Computed values

[r2SCAN+rVV10] TlLaTiO4 (P4/nmm): formation enthalpy = -3.04 eV per atom
[HSE06] RbLaO2 (R-3m): formation enthalpy = -2.65 eV per atom
[r2SCAN] GeSi2 (I4_1/amd): formation enthalpy = 0.01 eV per atom
[r2SCAN] AgAl24O36 (P2/m): formation enthalpy = -3.14 eV per atom
[r2SCAN] La2Ta2O7Br2 (C2/m): formation enthalpy = -3.15 eV per atom
[r2SCAN] RuIr2Ge7 (I4/mmm): formation enthalpy = -0.23 eV per atom
[r2SCAN] Gd2Th2UO10 (C2/m): formation enthalpy = -3.86 eV per atom
[HSE06] Bi4(TeO3)4ICl3 (P1): formation enthalpy = -1.04 eV per atom
[rev-vdW-DF2] AgBr (P6_3/mmc): formation enthalpy = -0.27 eV per atom [observed: AgBr (Fm-3m): formation enthalpy = -100.37 kJ/mol (298 K)]
[r2SCAN] Mg3Zn5Pt4O16 (Cmm2): formation enthalpy = -1.52 eV per atom
[r2SCAN+rVV10] ZrGeTe (P4/nmm): formation enthalpy = -0.92 eV per atom
[r2SCAN+rVV10] In2SbS2 (P-3m1): formation enthalpy = -0.53 eV per atom
[r2SCAN] Ba3SrGe2 (Pmc21): formation enthalpy = -0.65 eV per atom
[r2SCAN] ZnSc3InGa4TiO15 (C2/m): formation enthalpy = -2.70 eV per atom
[r2SCAN+rVV10] InHf3S6 (Cm): formation enthalpy = -1.58 eV per atom
[HSE06] BaCuAuO4 (C2/c): formation enthalpy = -1.08 eV per atom